[r2SCAN+rVV10] KGaTe2 (space group C2/c): electrons per atom (filled shells, K 3p) = 6.0, band centre from the valence band top (filled shells, K 3p) = -13.94 eV, electrons per atom (filled shells, Ga 4s) = 1.1, band centre from the valence band top (filled shells, Ga 4s) = -6.74 eV, electrons per atom (filled shells, Ga 4p) = 1.9, electrons per atom (filled shells, Te 5s) = 1.7
[r2SCAN+U] Sr2YCu2CoO7 (space group Fmmm): electrons per atom (filled shells, O 2p) = 5.2, band centre from the valence band top (filled shells, O 2p) = -2.58 eV
[r2SCAN] Sc2PTe (space group P63/mmc): electrons per atom (filled shells, Te 5p) = 4.6, band centre from the Fermi level (filled shells, Te 5p) = -3.77 eV
[r2SCAN] Ag4Au4Ge (space group I4/mmm): electrons per atom (filled shells, Ag 4d) = 9.8, band centre from the Fermi level (filled shells, Ag 4d) = -4.79 eV, electrons per atom (filled shells, Au 5d) = 9.8, band centre from the Fermi level (filled shells, Au 5d) = -4.38 eV, electrons per atom (filled shells, Ge 4s) = 1.8, band centre from the Fermi level (filled shells, Ge 4s) = -8.27 eV
[r2SCAN] Fe13Pt3 (space group Amm2): electrons per atom (filled shells, Fe 3d) = 6.7, band centre from the Fermi level (filled shells, Fe 3d) = -2.78 eV, electrons per atom (filled shells, Pt 5d) = 9.0, band centre from the Fermi level (filled shells, Pt 5d) = -4.27 eV
[r2SCAN] Na2Ta2SeS3 (space group P3m1): electrons per atom (filled shells, Ta 5d) = 4.0, band centre from the valence band top (filled shells, Ta 5d) = -3.51 eV, electrons per atom (filled shells, Se 4p) = 4.6, band centre from the valence band top (filled shells, Se 4p) = -4.38 eV, electrons per atom (filled shells, S 3p) = 4.7, band centre from the valence band top (filled shells, S 3p) = -4.80 eV
[r2SCAN] ZrTa4Nb5 (space group P4/mmm): electrons per atom (filled shells, Zr 4d) = 3.1, band centre from the Fermi level (filled shells, Zr 4d) = -1.40 eV, electrons per atom (filled shells, Ta 5d) = 3.9, band centre from the Fermi level (filled shells, Ta 5d) = -1.65 eV, electrons per atom (filled shells, Nb 4d) = 4.3, band centre from the Fermi level (filled shells, Nb 4d) = -1.66 eV
[r2SCAN+rVV10] Sn2GeSe3 (space group Immm): electrons per atom (filled shells, Se 4p) = 4.4, band centre from the Fermi level (filled shells, Se 4p) = -3.75 eV
[r2SCAN] CuSbOSe (space group Pmc2_1): electrons per atom (filled shells, Cu 3d) = 9.8, band centre from the valence band top (filled shells, Cu 3d) = -2.43 eV, electrons per atom (filled shells, Sb 5s) = 1.7, band centre from the valence band top (filled shells, Sb 5s) = -8.55 eV, electrons per atom (filled shells, Sb 5p) = 1.7, band centre from the valence band top (filled shells, Sb 5p) = -5.27 eV
[r2SCAN] ZrSb4O12 (space group I4/mmm): electrons per atom (filled shells, O 2p) = 5.0, band centre from the valence band top (filled shells, O 2p) = -2.45 eV
[r2SCAN+rVV10] ordered BaRhSn0.5Si0.5 (space group P4mm): electrons per atom (filled shells, Ba 5p) = 6.0, band centre from the Fermi level (filled shells, Ba 5p) = -14.14 eV, electrons per atom (filled shells, Rh 4d) = 8.5, band centre from the Fermi level (filled shells, Rh 4d) = -2.82 eV, electrons per atom (filled shells, Sn 5s) = 1.6, band centre from the Fermi level (filled shells, Sn 5s) = -7.58 eV
[r2SCAN] BaCa2LaIr (space group P4/mmm): electrons per atom (filled shells, Ba 5p) = 6.0, band centre from the Fermi level (filled shells, Ba 5p) = -14.58 eV, electrons per atom (filled shells, La 5d) = 2.6, band centre from the Fermi level (filled shells, La 5d) = -1.52 eV, electrons per atom (filled shells, La 4f) = 0.2, band centre from the Fermi level (filled shells, La 4f) = -1.71 eV